Calculated properties

| crystal | space group | theory | result |
|---|---|---|---|
| C20H13ClO3 | P-1, #2 | r²SCAN+rVV10 | valence-band hole effective mass at an angle of 14° to the reciprocal axis a* 6.6 mₑ; effective mass of holes at 8° to the c-axis 23 mₑ; effective mass of holes at 4° to the ac-plane normal 39 mₑ |
| GdLiO2 | Pnma, #62 | DFT-r2SCAN | hole eff. mass (a direction) 3.9 mₑ; hole eff. mass (b direction) 4.1 mₑ; hole mass parallel to the c-axis 8.6 mₑ |
| PaGa2Br6 | R-3, #148 | r²SCAN+rVV10 | hole mass parallel to the c-axis 42 mₑ |
| Ca2PdP2O8 | C2/m, #12 | DFT-r2SCAN | hole eff. mass (b direction) 1.8 mₑ |
| LaHfSbO6 | P312 | DFT-r2SCAN | effective hole mass parallel to the ab plane 11 mₑ; hole mass parallel to the c-axis 5.2 mₑ |
| potassium neodymium tungstate | C2/m, #12 | DFT-r2SCAN | valence-band hole effective mass at an angle of 12° to the reciprocal axis a* 3.9 mₑ; hole eff. mass (b direction) 4.5 mₑ; effective mass of holes at 12° to the c-axis 20 mₑ |
| TcTl2BrCl6 | P1, #1 | r²SCAN+rVV10 | hole effective mass at 25° from [011] 3.1 mₑ; hole effective mass at 9° from [01−1] 4.6 mₑ; valence-band hole effective mass at an angle of 17° to the reciprocal axis a* 8.1 mₑ |
| hafnium nitride chloride | R-3m, #166 | r²SCAN+rVV10 | effective hole mass parallel to the ab plane 1.5 mₑ; hole mass parallel to the c-axis 0.82 mₑ |
| KNa2CuH4 | I-4 | DFT-r2SCAN | effective hole mass parallel to the ab plane 4.8 mₑ; hole mass parallel to the c-axis 0.61 mₑ |
| NH4TcO4 | I41/a, #88 | r²SCAN+rVV10 | effective hole mass parallel to the ab plane 5.6 mₑ; hole mass parallel to the c-axis 9.6 mₑ |
| TlGd(PO4)2 | I-4m2 | DFT-r2SCAN | effective hole mass parallel to the ab plane 2.8 mₑ; hole mass parallel to the c-axis 10 mₑ |
| Al2BiTe4 | I4/m, #87 | r²SCAN+rVV10 | effective hole mass parallel to the ab plane 0.64 mₑ; hole mass parallel to the c-axis 1.6 mₑ |
| Na2MnP2O7 | P1 | r²SCAN+U | hole effective mass at 7° from the a axis 46 mₑ |
| Cr2NbV3P6O24 | P1, #1 | r²SCAN+U | hole effective mass at 7° from [101] 10 mₑ |
| C14H11NO3 | P21, #4 | r²SCAN+rVV10 | hole effective mass m_h* at 18° from the (001) normal 7.2 mₑ; hole effective mass at 18° from the a axis 14 mₑ; hole eff. mass (b direction) 14 mₑ |
| Pu3InTl2O12 | C2, #5 | DFT-r2SCAN | hole eff. mass (b direction) 4.3 mₑ; hole effective mass m_h* at 25° from the (001) normal 5.2 mₑ; hole effective mass at 4° from [10−1] 22 mₑ |
| NpPbBr6 | C2/m, #12 | r²SCAN+rVV10 | hole effective mass at 3° from [101] 0.65 mₑ; hole eff. mass (b direction) 4.4 mₑ; hole effective mass at 2° from [10−1] 9.5 mₑ |
| C11H9NO2 | P-1, #2 | r²SCAN+rVV10 | hole effective mass at 12° from [101] 2.9 mₑ; hole effective mass at 16° from [110] 11 mₑ; hole effective mass at 23° from [1−1−1] 24 mₑ |
| TbRbSeS | R3m, #160 | r²SCAN+rVV10 | effective hole mass parallel to the ab plane 0.57 mₑ; hole mass parallel to the c-axis 4.1 mₑ |
| SrLaVO4 | Cc | r²SCAN+U | hole effective mass at 2° from [101] 2.0 mₑ; hole effective mass at 2° from [10−1] 3.6 mₑ; hole eff. mass (b direction) 34 mₑ |
| SrCr3O(PO4)3 | P21/m | r²SCAN+U | hole eff. mass (b direction) 3.3 mₑ |
| CsK2TeCl | Cmcm | r²SCAN+rVV10 | hole eff. mass (a direction) 0.60 mₑ; hole mass parallel to the c-axis 19 mₑ |
| RuAg3I2F6 | C2/m, #12 | DFT-r2SCAN | hole eff. mass (b direction) 0.81 mₑ; hole effective mass m_h* at 11° from the (001) normal 0.98 mₑ; hole effective mass at 11° from the a axis 1.4 mₑ |
| GaCrO3 | C2/c | r²SCAN+U | hole effective mass at 15° from [101] 10 mₑ; hole eff. mass (b direction) 21 mₑ; hole effective mass at 18° from [10−1] 30 mₑ |